Simulation summary

According to DFT-LDA, polar o-ZrO₂ with 3.12% of the cations replaced by Ba and 1.56% of the O sites left vacant as compensation ((001) film, equibiaxial strain -1%, one SQS realization (Zr₃₁BaO₆₃), lowest unconstrained path found for polarization switching in 32 f.u.) (remark: not checked against measurements) has a switching barrier of 30.0 meV per formula unit.

At the r2SCAN+rVV10 level, wurtzite Al₀.₇₅Sc₀.₂₅N co-doped with Be on 4.17% of cation sites and O on 4.17% of anion sites (fully relaxed, one Al₃₄Sc₁₂Be₂N₄₆O₂ SQS, uniform switching through the layered hexagonal (P6_3/mmc) structure) (remark: not checked against measurements) shows a switching barrier of 123.4 meV per formula unit, an energy of the reversed state relative to the start, with the dopants left in place of 6.4 meV per formula unit and a spontaneous polarization (half the charge switched along c) of 114.9 μC/cm².

According to DFT (r2SCAN), Ti-substituted Pca2₁ ZrO₂, 6.25% of cation sites ((001) film, 0% biaxial strain, Zr₃₀Ti₂O₆₄ SQS cell, homogeneous polarization switching via Pbcm with O crossing the cation planes) (remark: not checked against measurements) has a switching barrier of 136.2 meV per formula unit, an energy of the reversed state relative to the start, with the dopants left in place of 0.2 meV per formula unit and a spontaneous polarization (half the charge switched along c) of 71.4 μC/cm².

At the DFT (r2SCAN) level, erbium-doped wurtzite GaN (41.7% of cation sites) (cell relaxed to zero stress, single Ga₂₈Er₂₀N₄₈ SQS, lowest-energy polarization inversion path found with no imposed uniformity, 48 f.u.) (remark: not checked against measurements) shows a switching barrier of 52.2 meV per formula unit.

According to r2SCAN+rVV10, polar o-Hf₀.₅Zr₀.₅O₂ with 6.25% of the cations replaced by Fe and 1.56% of the O sites left vacant as compensation (cell relaxed to zero stress, single Hf₁₅Zr₁₅Fe₂O₆₃ SQS, lowest-energy polarization inversion path found with no imposed uniformity, 32 f.u.) (remark: not checked against measurements) has a switching barrier of 38.9 meV per formula unit.

At the DFT (PBEsol) level, polar o-Hf₀.₅Zr₀.₅O₂ with 12.5% of the cations replaced by Lu and 3.12% of the O sites left vacant as compensation (cell relaxed to zero stress, single Hf₁₄Zr₁₄Lu₄O₆₂ SQS, all units switched together through Pbcm, oxygen penetrating the cation planes) (remark: not checked against measurements) shows a switching barrier of 166.0 meV per formula unit, an energy of the reversed state relative to the start, with the dopants left in place of 13.8 meV per formula unit and a spontaneous polarization (half the charge switched along c) of 70.4 μC/cm².

According to r2SCAN+rVV10, wurtzite Al0.67Sc0.33N with Ga on 16.7% of the cation sites (stress-free, one quasi-random Al24Sc16Ga8N48 cell, uniform polarization reversal through the layered hexagonal structure) (remark: not checked against measurements) has a switching barrier of 120.6 meV per formula unit and an energy of the reversed state relative to the start, with the dopants left in place of 2.0 meV per formula unit.

According to DFT (r2SCAN), wurtzite GaN with Mg on 25% of the cation sites and Nb on 12.5% of the cation sites (stress-free, one quasi-random Ga30Mg12Nb6N48 cell, uniform polarization reversal through the layered hexagonal structure) (remark: not checked against measurements) has a switching barrier of 218.0 meV per formula unit, an energy of the reversed state relative to the start, with the dopants left in place of 1.4 meV per formula unit and a spontaneous polarization (half the charge switched along c) of 124.8 μC/cm².

At the DFT-LDA level, ZnO in the wurtzite structure ((0001) film biaxially strained by -2%, P reversal in 48 f.u., lowest path found, path unconstrained) (remark: not checked against measurements) shows a switching barrier of 79.7 meV per formula unit.

At the DFT (r2SCAN) level, polar orthorhombic (Pca21) HfO₂ with Gd on 12.5% of the cation sites and Nb on 12.5% of the cation sites (stress-free, single Hf₂₄Gd₄Nb₄O₆₄ special quasirandom structure, collective polarization reversal through the nonpolar tetragonal intermediate) (remark: not checked against measurements) shows a switching barrier of 40.5 meV per formula unit, an energy of the reversed state relative to the start, with the dopants left in place of -4.9 meV per formula unit and a spontaneous polarization (half the charge switched along c) of 50.6 μC/cm².

At the DFT-LDA level, polar orthorhombic (Pca21) Hf0.5Zr0.5O2 with Y on 6.25% of the cation sites and compensating vacancies on 1.56% of the O sites ((001) film at -3% biaxial strain, one quasi-random Hf15Zr15Y2O63 cell, uniform polarization reversal with oxygen crossing the cation planes, through Pbcm) (remark: not checked against measurements) shows a switching barrier of 113.5 meV per formula unit, an energy of the reversed state relative to the start, with the dopants left in place of 2.0 meV per formula unit and a spontaneous polarization (half the charge switched along c) of 67.1 μC/cm².

At the HSE06 on r2SCAN+rVV10 geometries level, polar orthorhombic (Pca21) ZrO2 with Sr on 3.12% of the cation sites and compensating vacancies on 1.56% of the O sites ((001) film at +1% biaxial strain, one quasi-random Zr31SrO63 cell, uniform polarization reversal with oxygen crossing the cation planes, through Pbcm) (remark: not checked against measurements) shows a switching barrier of 167.2 meV per formula unit.